Simulation summary

At the r²SCAN with HSE06 band edges level, a native O interstitial (O_i) in lanthanum oxysulfate [C2/c, no. 15] shows a zero-phonon line for electron capture in charge state -1 of 3.46 eV, a reorganisation energy λ for electron capture by a centre of charge -1 of 1.68 eV, a ⟨ħω⟩ (e⁻ capture, initial q = -1) of 64 meV, a lower bound on the Huang–Rhys factor S for electron capture in charge state -1 of 26.3, a classical energy barrier to non-radiative electron capture by the defect in charge state -1 of 0.47 eV and an emission peak energy for radiative electron capture in charge state -1 of 1.77 eV.
According to r²SCAN+rVV10, the (021) surface of MnF5 [Pnma] (ending in half a plane of F over F, 2 F, Mn, 2 F, half a plane of F and F, from the bulk band edges) (remark: The electron affinity lies outside the usual range, so it may be wrong) has a CBM depth below vacuum of 9.3 eV.
According to r²SCAN with HSE06 band edges, an O-on-F substitution (O_F) in lithium tetrafluoroaurate [C2/c, no. 15] (Wyckoff position 8f (0.11, 0.1, 0.68), at the chemical potential limit most favorable to the defect) has a formation energy with the Fermi level at midgap of 2.12 eV.
At the r²SCAN+rVV10 level, the CsGaTe2 (110) surface [C2/c, no. 15] (top layer 2 Te, then Ga) shows a calculated surface electronic gap of 1.45 eV.
According to HSE06, the La2MgO4 (103) surface [I4/mmm, no. 139] (top layer a half-occupied layer of O, then O and La, from the bulk band edges) has a CBM depth below vacuum of 2.5 eV.
According to PBE0, a Li–C defect pair (Li_i–C_O) in monoclinic gallium oxide (remark: C_O–Li_i(+5) may not be converged; the host may rearrange around C_O–Li_i(+5)) has a complex binding energy ((C_O–Li_i) (q = +5) formed from C_O (q = +4) + Li_i (q = +1), energy released on pairing) of -1.59 eV.
At the r²SCAN+rVV10 level, a neutral Ti vacancy (V_Ti) in Se5Ti [Cmcm, no. 63] (Ti-rich conditions) shows an E_form of 5.9 eV.
At the r²SCAN with HSE06 band edges level, interstitial H (H_i) in MgNa2O12Si5 [P2/c, no. 13] (at the chemical potential limit most favorable to the defect) shows a formation energy with the Fermi level at midgap of 1.30 eV.
At the r²SCAN level, the AlO3Rh (10-11) surface [P63/mmc, no. 194] (top layer a half-occupied layer of Rh, then 2 O, from the bulk band edges) shows a CBM depth below vacuum of 3.4 eV.
At the r²SCAN+rVV10 level, the random-alloy phase of (VxMn1−x)2O5 (x = 0.625) [Pmmn, no. 59] shows a heat of formation of -2.1 eV atom⁻¹.
At the r²SCAN level, the N5Sc4Ti (101) surface [I4/mmm, no. 139] (top layer N, then Ti and, on the other side, top layer Sc, then N, Sc, N, Sc, N and Sc) shows an average surface formation energy of 3.04 J m-2 and a directionally averaged mean tensile surface stress f of -0.3 N/m.
At the HSE06 level, a Cu–In defect pair (Cu_i–In_Hf) in monoclinic hafnium oxide [P21/c, no. 14] (remark: the host may rearrange around In_Hf–Cu_i(-3); some electrons of In_Hf–Cu_i(-3) may be the host's own; a lower state of In_Hf–Cu_i(-3) may be missing; shallow levels aren't counted) shows a q_min (most negative stable charge) of -3 e.
At the r²SCAN+rVV10 on a learned potential's paths level, Eu migration by the vacancy mechanism in Eu4OBr6 [P63mc] (charge: 2, path: the easiest that leads in all three directions) shows a 3D migration barrier of 1.86 eV.
According to r²SCAN with HSE06 band edges, a Nb antisite on the Pb site (Nb_Pb) in ClNbO8Pb2Se2 [P21, no. 4] (Wyckoff site 2a, x = 0.31, y = 0.45, z = 0.52) (remark: further charges may be stable) has a number of singly occupied orbitals in the +3 charge state of 0.00, a number of singly occupied orbitals in the +2 charge state of 1 and a number of singly occupied orbitals in the +1 charge state of 2.
According to r²SCAN+rVV10 with HSE06 band edges, a Se-on-As substitution (Se_As) in orpiment (arsenic trisulfide) [P21/c, no. 14] (4e site (0.1, 0.31, 0.23)) has a 300 K emission peak width (FWHM) for capture of a VBM hole by the -1 charge state of 0.48 eV.
At the PBE0 level, a vacancy–N defect pair (V_Y–N_O) in C-type yttrium oxide (remark: N_O–v_Y(-4) may not be converged) shows a (4-/3-) transition level above the valence band of 4.48 eV.
According to r²SCAN, the (10-11) surface of Cr6C2N [P-31m] (ending in Cr over Cr and C) has a local magnetic moment of the topmost Cr atoms of 2.83 Bohr magnetons.
According to r²SCAN, a neutral P vacancy (Vac_P) in anti-post-perovskite NPV3 (P-rich conditions) has a formation energy without structural relaxation of 2.98 eV and a net moment change of 0.0 Bohr magnetons.
According to HSE06, Mg on Ta's site in Mg2TaN3 [C2/m] (remark: further charges may be stable) has a (-/0) acceptor level above the valence band of 0.00 eV, a (-/0) acceptor level below the conduction band of 2.13 eV, a (2-/-) double acceptor level above the valence band of 0.01 eV, a (2-/-) double acceptor level below the conduction band of 2.12 eV, a (3-/2-) triple acceptor level above the valence band of 0.03 eV and a (3-/2-) triple acceptor level below the conduction band of 2.10 eV.
According to r²SCAN with HSE06 band edges, a Se vacancy (V_Se) in Be2SeTe [I-42d, no. 122] (at the chemical potential limit most favorable to the defect) has a defect formation energy at the valence band maximum (q = +2) of 0.54 eV, a defect formation energy at the valence band maximum (q = +1) of 1.89 eV, a defect formation energy at the valence band maximum (q = 0) of 3.33 eV, a defect formation energy at the valence band maximum (q = -1) of 6.02 eV, a defect formation energy at the valence band maximum (q = -2) of 8.42 eV and a defect formation energy at the valence band maximum (q = -3) of 11.87 eV.
According to r²SCAN+rVV10, Br3Cd2I [C2/m, no. 12] has a monolayer E_vac − E_VBM of 6.81 eV, a depth of the monolayer conduction band minimum below the vacuum level of 3.46 eV, a vertical distance between the top and bottom atoms of a layer of 3.84 Å, a bulk interlayer spacing of 6.50 Å and a nearest atom-pair distance across the interlayer gap of 3.98 Å.
At the r²SCAN level, the BiIn2IrO8 (010) surface [Cmmm, no. 65] (top layer 2 O, then BiIn2IrO4, from the bulk band edges) shows a valence band maximum below the vacuum level of 6.8 eV.
At the r²SCAN level, the Sc7Si2Te2 (011) surface [Imm2, no. 44] (top layer Sc, then Sc and Te) shows a vacuum work function of 3.1 eV.
According to r²SCAN, the random-alloy phase of Cu2HgGe0.133Sn0.867S4 [I-42m, no. 121] has a ⟨d_NN(Ge–S)⟩ of 2.27 Å and a ⟨d_NN(Sn–S)⟩ of 2.44 Å.
According to r²SCAN+rVV10, the random-alloy phase of (SbxRh1−x)2Te3 (x = 0.625) [R-3m, no. 166] has a ⟨d_NN(Sb–Te)⟩ of 3.06 Å and a ⟨d_NN(Rh–Te)⟩ of 2.72 Å.
At the r²SCAN+U level, the CrGeMnO6 (110) surface [P42nm, no. 102] (top layer 3 O, then Mn2Cr2Ge2O6) shows an occupied surface-state energy relative to the VBM of 0.14 eV and a tensile surface stress τ averaged over in-plane directions of 1.4 N/m.
At the r²SCAN with HSE06 band edges level, B on S's site in SrB2S4 [P21/c] (site 4e at 0.47 0.2 0.06, in the growth that favours it most) (remark: further charges may be stable) shows a defect formation energy at the valence band maximum (q = -3) of 12.52 eV.
At the r²SCAN level, a random alloy of MgSi0.125Ge0.875N2 [Pna21] shows a ⟨d_NN(Si–N)⟩ of 1.76 Å and a ⟨d_NN(Ge–N)⟩ of 1.86 Å.
According to r²SCAN with HSE06 band edges, a native Cu interstitial (Cu_i) in 3R-copper aluminum oxide (at the chemical potential limit most favorable to the defect) has a defect formation energy at the valence band maximum (q = +1) of 1.89 eV.
According to r²SCAN with HSE06 band edges, an Al-on-Si substitution (Al_Si) in wurtz-stannite Ag2CdS4Si (at the chemical potential limit most favorable to the defect) (remark: further charges may be stable) has a defect formation energy at the valence band maximum (q = +1) of 1.64 eV and a defect formation energy at the valence band maximum (q = -1) of 1.22 eV.
According to r²SCAN with HSE06 band edges, a Ca antisite on the Cs site (Ca_Cs) in cubic perovskite cesium calcium fluoride [Pm-3m, no. 221] has a (0/+) donor level above the valence band of 8.04 eV, a (0/+) donor level below the conduction band of 1.20 eV, a (-/0) acceptor level above the valence band of 8.58 eV and a (-/0) acceptor level below the conduction band of 0.66 eV.
According to r²SCAN+rVV10 with HSE06 band edges, Pr vacancy in Rb3Pr3P4S16 [P-1] (site 2i at 0.25 0.47 1.0) (remark: further charges may be stable) has a number of unpaired electrons outside 4f shells in charge state +3 of 0.00, a number of unpaired electrons outside 4f shells in charge state +1 of 0.00, a number of unpaired electrons outside 4f shells in charge state -1 of 0.00, a number of unpaired electrons outside 4f shells in charge state -2 of 1 and a number of unpaired electrons outside 4f shells in charge state -3 of 0.00.